1. reaction SiH2N(C(CH3)(NCH3))(CH3)* → Me-amd* + SiH2* on Sc/Si-terminated ScSi(010) (axes c < a < b), Me-amd: N,N'-dimethylacetamidinate: r2SCAN+rVV10//rev-vdW-DF2 (remark: not checked against measurements; the program warned about an electronic state) surface reaction energy ΔE, each adsorbate in its own cell -0.97 eV
2. InGaZnO4 [P2/m], Se on O's site, with its cations ordered, on the O site with 1 Ga + 3 In neighbours at a mean 2.15 Å, net spin 1 μB at charge +1 and 0 μB at charge 0, in a metastable form at charge +1: r2SCAN meta-GGA (remark: one charge is never the lowest (negative U)) mass-weighted lattice relaxation ΔQ between the +1 and 0 charge states 2.31 amu^½ Å, peak atomic displacement for the +1/0 charge-state pair 0.16 Å
3. pristine (100) surface of TiN, reaction HBpin → C6H12BO2* + H* (by C-H scission, on the surface's metal atoms; HBpin = pinacolborane), 1.16 nm² surface unit cell, gas-phase pressure of 10 Pa: transition-state theory on optB88-vdW//r2SCAN+rVV10 (remark: r2SCAN+rVV10 missed its lab check on sticking probabilities; assumes that the H is carried off; with estimated vibrations) base-10 logarithm of the per-site net rate in s⁻¹ at 150 °C, assuming no competing reactions -11.0, base-10 logarithm of the per-site net rate in s⁻¹ at 250 °C, assuming no competing reactions -6.7, base-10 logarithm of the per-site net rate in s⁻¹ at 350 °C, assuming no competing reactions -5.3, base-10 logarithm of the per-site net rate in s⁻¹ at 450 °C, assuming no competing reactions -4.8
4. 5-layer stack of InSe in AbbA BccB CaaC AbbA BccB stacking, stacking listed bottom to top, anions in uppercase: optB86b-vdW (remark: not checked against measurements) ⟨φ⟩_2 − ⟨φ⟩_1 (layer averages of the electrostatic potential at the atoms, numbered from the lowest layer) 12.7 mV, ⟨φ⟩_3 − ⟨φ⟩_2 (layer averages of the electrostatic potential at the atoms, numbered from the lowest layer) -3.8 mV, ⟨φ⟩_4 − ⟨φ⟩_3 (layer averages of the electrostatic potential at the atoms, numbered from the lowest layer) -7.9 mV, ⟨φ⟩_5 − ⟨φ⟩_4 (layer averages of the electrostatic potential at the atoms, numbered from the lowest layer) -27.6 mV
5. amorphous In-Ga-Zn oxide (In:Ga:Zn = 2:2:1), O atom (bonded to 1 In, 1 Ga and 1 Zn at 1.82 to 2.17 Å), defect-free, quenched sample 6: HSE06 on r2SCAN geometries (remark: such values missed their lab check; a learned potential made the glass) NQCC C_Q for ¹⁷O 4.70 MHz
6. gas-phase dissociative ionization e⁻ + VO(OiPr)3 → VO(OiPr)2⁺ + OiPr + 2 e⁻: PBE0-D3(BJ)//ωB97X-D3(BJ) (remark: not checked against measurements) thermochemical threshold E$_{th}$(0 K) 11.38 eV
7. CH$_3$C(CH)NCHCHN/NiAl(110) with mixed Al/Ni termination: rev-vdW-DF2 minimum bond length from adsorbed-species carbon to surface nickel 2.06 Å, minimum bond length from adsorbed-species carbon to surface aluminum 2.25 Å, minimum bond length from adsorbed-species nitrogen to surface aluminum 1.93 Å, minimum bond length from adsorbed-species nitrogen to surface nickel 2.04 Å, length of the longest C-C bond within the adsorbed species 1.50 Å, maximum C-N bond length within the adsorbate 1.39 Å
8. amorphous Si$_3$N$_4$, surface groups: 4.3 NH$_2$/nm² + 4.3 NH/nm², reaction W(CO)6 → W(CO)5* + CO, A = 1.16 nm² per cell: r2SCAN+rVV10 (remark: its edge-sharing tetrahedra may be unusually reactive; one patch of a glass that a learned potential made; the slab has a lower form) newly formed W-N bond length in the product 2.35 Å
9. rutile TiO2 with 1 Al for Ti and 1 interstitial H in 8 formula units, lowest arrangement found, (110) film clamped to the lattice of MoO2, space group P1, the ideal rutile cell's axes a ≤ b: r2SCAN+rVV10 (remark: not checked against measurements; undoped rutile TiO2 comes out much too soft; includes local shifts around the defects) average polar displacement of Ti along a 0.050 Å, average Ti polar off-centering along b 0.026 Å, average polar displacement of Ti along c 0.032 Å, ionic contribution to the polarization based on formal charges 13.6 μC cm⁻²
10. 2H-MoS2 [P63/mmc], I on S's site: r2SCAN+rVV10 with HSE06 band edges (remark: this method missed its lab check) most positive stable charge state 1 e, minimum stable charge state -1 e
11. O-vacancy defect in an a-Ga-Zn-O film composition of Ga:Zn = 2:1 (atomic): DD-PBE0 + transition-state theory with r2SCAN prefactors (remark: a learned potential made the glass; not checked against measurements) standard deviation over samples of the activation energy of the defect's diffusivity at charge +2, 100 to 400 °C 0.31 eV
12. the reaction SiH2CH3* → SiHCH3* + H* on W(110): optB88-vdW//rev-vdW-DF2 (remark: not checked against measurements) surface reaction energy ΔE, each adsorbate in its own cell -0.33 eV
13. bare Co(0001), reaction Ru(tmm)(CO)3 → Ru(tmm)(CO)2* + CO* (Ru(tmm)(CO)3 = tricarbonyl(trimethylenemethane)ruthenium) at a full inhibitor layer of (dimethylamino)trimethylsilane (bound by SiMe3(NMe2) → SiC5H14N* + ½ H2; 2.0 per nm²), 1.47 nm² cell: optB88-vdW//r2SCAN+rVV10 (remark: not checked against measurements; the inhibitors move aside, over an unknown barrier) final-state energy with products adsorbed, relative to reactants at infinite separation -2.01 eV
14. organosilicate glass (SiCOH) with one methyl group to three Si (modelled as Si30C10O55H30), one NH3 molecule, at one cell's lowest site, centred 2.63 Å from the nearest atom of the undisturbed glass, closest contact H to O 2.51 Å, at rest: r2SCAN+rVV10 (remark: the glass is a bond-switching model) 7th highest harmonic frequency of the guest (host atoms fixed) 280 1/cm, 8th highest harmonic frequency of the guest (host atoms fixed) 240 1/cm, 9th highest harmonic frequency of the guest (host atoms fixed) 130 1/cm, 10th highest harmonic frequency of the guest (host atoms fixed) 120 1/cm, 11th highest harmonic frequency of the guest (host atoms fixed) 80 1/cm
15. non-crystalline silicon oxycarbide containing 9 atom % C but no H (simulation cell Si$_{42}$C$_{10}$O$_{64}$), reaction Si-O + HCl → Si-Cl + H-O of one molecule with one Si-O bond, mean of representative bonds, n = 3: PBE0-D3(BJ) on r2SCAN+rVV10 geometries (remark: barely checked against measurements; the glass is a bond-switching model; probably about 0.2 eV too low, to judge by coupled cluster on molecules; at some sites the attacked bond doesn't fully break) ΔE‡ (relative to the separated gas molecule and glass) 1.62 eV, reaction barrier measured from the molecule's most stable state beside the bond 1.63 eV
16. an adlayer of CH on Si-terminated CoSi2(111), 1.12 nm² cell: RPBE//rev-vdW-DF2 (remark: not checked against measurements; the surface itself rearranges) E$_f$ per adsorbate at 8.1 nm⁻² (average, referenced to CH$_4$(g) and H$_2$(g)) 1.93 eV, E$_f$ per adsorbate at 9.9 nm⁻² (average, referenced to CH$_4$(g) and H$_2$(g)) 1.96 eV, E$_f$ per adsorbate at 10.8 nm⁻² (average, referenced to CH$_4$(g) and H$_2$(g)) 1.99 eV
17. gas-phase abstraction Co(tmeda)Cl2 + H → Co(CH3N(CH3)CH2CHN(CH3)CH3)Cl2 + H2, tmeda: tetramethylethylenediamine: PW6B95-D3(BJ)//ωB97X-D3(BJ) (remark: the same calculation in ωB97M-V missed its lab check on activation energies; spin-contaminated; part of the path wasn't followed, so the barrier may be higher) enthalpy barrier at 298 K with respect to the free reactants on the triplet potential energy surface 20.0 kJ mol⁻¹
18. CuInP$_2$S$_6$ (monolayer, structure type CuInP$_2$S$_6$), at +1% biaxial strain, uniform polarization reversal at fixed lattice, starting with the dipole pointing up, s is the path length over all atoms: r2SCAN+rVV10 (remark: not checked against measurements) electrostatic potential jump across the slab at s = 0.28 Å, top minus bottom vacuum 0.43 V, electrostatic potential jump across the slab at s = 0.65 Å, top minus bottom vacuum 0.34 V, electrostatic potential jump across the slab at s = 1.02 Å, top minus bottom vacuum 0.21 V, electrostatic potential jump across the slab at s = 1.45 Å, top minus bottom vacuum 0.08 V, electrostatic potential jump across the slab at s = 1.69 Å, top minus bottom vacuum 0.02 V, electrostatic potential jump across the slab at s = 1.95 Å, top minus bottom vacuum 0.00 V
19. elementary step *Al(N(CH$_3$)$_3$) → *Al + *N(CH$_3$)$_3$ over Ni(111): rev-vdW-DF2 (remark: this method missed its lab check) energy barrier for the surface reaction from the adsorbed initial state 0.96 eV
20. wurtzite GaN with In on 16.7% of the cation sites, (0001) film at -3% biaxial strain, one quasi-random Ga40In8N48 cell, single domain: GGA-PBEsol (remark: not checked against measurements) elastic modulus C11 356 GPa, elastic modulus C12 164 GPa, elastic modulus C13 108 GPa, elastic modulus C33 405 GPa, elastic modulus C44 75 GPa
21. second transition state in the aqueous cleavage of the Si-O bond of Si(OH)2-O in the ring Si(OH)2O(SiH2O)2 (a cluster model of strained SiO2) by OH⁻, 3 further explicit waters, etchant at 1 mol/L, associative path; at this point: Si-O breaks: B3LYP-D4/C-PCM length of the Si–O bond to the leaving group 2.248 Å, magnitude of the imaginary vibrational frequency 205 1/cm
22. the reaction MoCl5* → MoCl4* + Cl* on Mo(110) precovered with 10.7 Si per nm², 1.12 nm² cell: harmonic transition-state theory on rev-vdW-DF2 (remark: this method missed its lab check on clean surfaces' barriers; an adsorbed state may be short-lived; it may split as it lands; no saddle, as the path falls straight to the products; may be too fast, as any rise to the separated fragments isn't counted) base-10 logarithm of the forward reaction rate constant in s⁻¹ at 200 °C 11.6, base-10 logarithm of the forward reaction rate constant in s⁻¹ at 300 °C 11.7, base-10 logarithm of the forward reaction rate constant in s⁻¹ at 400 °C 11.7
23. 5-layer stack of BN in Ab Bc Ca Bc Ab stacking, stacking listed bottom to top, anions in uppercase: r2SCAN+rVV10 (remark: not checked against measurements) vacuum-aligned CBM at M (top-side vacuum reference) -1.353 eV, fraction of the CBM state localized on layer 1 from the bottom 6 %, fraction of the CBM state localized on layer 2 from the bottom 19 %, fraction of the CBM state localized on layer 3 from the bottom 51 %, fraction of the CBM state localized on layer 4 from the bottom 19 %, fraction of the CBM state localized on layer 5 from the bottom 6 %
24. disordered RuO$_2$ layer on Ru(0001), with 3.8 OH per nm² (a model of ruthenium's native oxide), tricarbonyl(trimethylenemethane)ruthenium adsorbed on a full inhibitor layer of aniline (bound by aniline + OH* → C6H6N* + H2O; 3.8 per nm²), less one molecule per cell,, A = 1.57 nm² per cell: optB88-vdW//r2SCAN+rVV10 (remark: not checked against measurements; its electronic state is in doubt; one patch of a glass that a learned potential made) molecular adsorption energy (negative if bound) -1.13 eV
25. Si(111), with one H on each top Si atom, reaction Si-H* + SiH3(NiPr2) → Si-SiH3* + HNiPr2 (ligand exchange on a hydrogen-ended surface), 1.15 nm² cell: HSE06-D3(BJ)//r2SCAN+rVV10 (remark: its k-points omit Γ, so the gap may be too wide) computed gap between the highest occupied and lowest unoccupied levels of the unreacted thin slab (surface states included) 1.85 eV, energy of the slab's highest occupied state with respect to vacuum prior to reaction -5.28 eV, slab ε$_{LUMO}$ referenced to the vacuum level (before reaction) -3.43 eV, computed thin-slab band gap with surface states for the product surface after any gaseous product has desorbed 1.85 eV, top of the slab's occupied states referenced to vacuum after the step once any gaseous product has left -5.30 eV, vacuum-referenced LUMO level of the slab after the step and desorption of any gaseous product -3.45 eV
26. dissociation of RuO(OH)$_2$ into Ru(OH)$_2$ and O in the gas phase: r2SCAN-D4//ωB97X-D3(BJ) (remark: not checked against measurements; a ground state's spin is unsure) bond dissociation energy at 0 K 5.15 eV
27. a-SiCN:H with 39 at.% H (modeled as Si$_{36}$N$_{22}$C$_{28}$H$_{54}$), reaction Si-CH3 + NH3 → Si-NH2 + CH4 of one molecule with one Si-CH3 bond, pristine host without the molecule, one typical scissile bond (1.87 Å), target Si bearing 2 N and 2 C, leaving-group C attached to 3 H and 1 Si at 107°, 111° and 115° to the scissile bond: r2SCAN+rVV10 (remark: the glass is a bond-switching model) q$_{Bader}$(attacked Si) 2.91 e, Bader charge q(C) of the leaving atom -0.72 e
28. SiO$_2$ (amorphous), reaction Si-O + NH3 → Si-NH2 + H-O of one molecule with one Si-O bond, for cleavage of one 1.65 Å bond chosen for its low transition- and final-state energies, with attack on Si bound to 4 O and the leaving O bridging 2 Si at 157°: r2SCAN+rVV10 (remark: a learned potential made the glass) computed band gap at Γ of the host cell before the molecule is added 6.22 eV, computed band gap E$_g$ of the simulation cell (Γ point, pre-reactive complex) 5.74 eV, computed transition-state band gap at Γ 5.04 eV, computed supercell band gap at Γ in the product state 5.46 eV
29. conversion of gaseous IrH(PF$_3$)$_4$ + 1/4 CH$_3$CH$_2$I into solid iridium and the gaseous by-products 4 PF$_3$ + 1/2 CH$_4$ + 1/4 HI: ωB97M-V with measured sublimation enthalpies (remark: this method missed its lab check) ΔH$_r$ at 298 K 2.06 eV
30. V_O near the Si$_4$O$_5$N$_2$/Si(001) interface, layer: amorphous Si$_4$O$_5$N$_2$, distance from interface 1: 0.6 Å, bonded atoms: 2 Si: HSE06 hybrid DFT (remark: one site in one model; one charge is only metastable; this method missed its lab check) ε(+2/0) − E$_{VBM}$, a-Si$_4$O$_5$N$_2$ 2.12 eV, trap depth below the conduction band of amorphous Si$_4$O$_5$N$_2$, +2/0 transition 3.88 eV, thermodynamic transition level ε(+1/0) relative to the Si valence band maximum -0.62 eV, trap level depth E$_c$ − E$_t$ for the +1/0 transition, relative to E$_c$ of silicon 1.75 eV, ε(+1/0) − E$_{VBM}$, a-Si$_4$O$_5$N$_2$ 1.85 eV, trap depth below the conduction band of amorphous Si$_4$O$_5$N$_2$, +1/0 transition 4.15 eV
31. CO* → C* + O* on CO-precovered Ru(10-15) (8.9 CO/nm²), in-plane cell area 1.35 nm²: harmonic transition-state theory on r2SCAN+rVV10//rev-vdW-DF2 (remark: the same calculation in rev-vdW-DF2 missed its lab check on clean surfaces' barriers; the layer rearranges into a higher form than its reference, and a lower one may exist; the search may have missed a lower arrangement of the layer; any barrier to entering the layer is left out) common logarithm of the reaction probability per surface collision from the gas phase at 300 °C, layer blocking not included 0.0
32. single adatom of Ru on Cu(111) with one quarter of its top-layer sites taken by Ag: transition-state theory on RPBE with r2SCAN+rVV10's prefactor (remark: not checked against measurements; the added element's arrangement is assumed; the prefactor is assumed, and may be tenfold off) surface exchange rate per path for the adatom at 25 °C 0.36 s⁻¹, surface exchange rate per path for the adatom at 100 °C 140 s⁻¹, surface exchange rate per path for the adatom at 250 °C 130000 s⁻¹, surface exchange rate per path for the adatom at 400 °C 5.5e+06 s⁻¹